- gaseous CrS3⁻, doublet, anion of: chromium trisulfide: ωB97X-D3(BJ) zero-point energy 0.118 eV
- amorphous 1:1:4 indium-gallium-zinc oxide, O atom (bonded to 1 In and 3 Zn at 1.97 to 2.15 Å), defect-free, melt-quenched sample 2: r2SCAN (remark: such values missed their lab check; a learned potential made the glass) ¹⁷O quadrupolar coupling constant C_Q 2.26 MHz, EFG asymmetry parameter η 0.17
- perovskite BaSnO3, (001) film at -2% biaxial strain, space group I4/mcm, pseudocubic axes a ≤ b, single domain at 0 K and fixed strain: PBEsol (remark: not checked against measurements) mean zero-frequency dielectric permittivity ε(0) 18.7, static k value in the film thickness direction 22.0, static k-value in the a direction 17.1, static κ along the b axis 17.1, static permittivity εc 22.0
- amorphous 2:1:2 indium-gallium-zinc oxide, O atom (bonded to 2 In, 1 Ga and 1 Zn; 3.05 Å from the defect) at an O vacancy holding two H (charge 0; as two H on metals; the missing O was bonded to 3 In and 1 Ga; nearest metals Ga at 1.9 Å, In at 2.3 Å, In at 2.6 Å, In at 2.6 Å and Ga at 3.3 Å): r2SCAN (remark: such values missed their lab check; a learned potential made the glass) ¹⁷O quadrupolar coupling constant C_Q -2.88 MHz, EFG asymmetry parameter η 0.35